First-principles data

H-covered Si(111) with one adatom bound to each topmost Si, etch step (*Si)3Si• + HBr(g) → (*Si)3SiBr + H(g) (the dangling bond taking Br from HBr), simulation box with 1.15 nm² in-plane area; r2SCAN+rVV10; dipole change Δμ per cell along the outward surface normal (TS minus starting surface): -0.17 e Å; partial atomic charge (Hirshfeld) of the reacting Si in the transition structure: 0.06 e; partial atomic charge (Hirshfeld) of the reacting Br in the transition structure: -0.06 e; partial atomic charge (Hirshfeld) of the reacting H in the transition structure: -0.02 e; change in outward dipole moment per cell after the reaction step and removal of any gaseous product, relative to the surface before the step: -0.11 e Å
α-cristobalite SiO2(101) with 4.9 single silanols per nm², etch step (*O)3Ti(OH) + HF(g) → (*O)3TiF + H2O(g) (HF replacing OH; Ti in place of the reacting Si atom), 1.63 nm² cell; r2SCAN+rVV10 (remark: the saddle covers only a later part of the step); dipole change Δμ per cell along the outward surface normal (TS minus starting surface): 0.00 e Å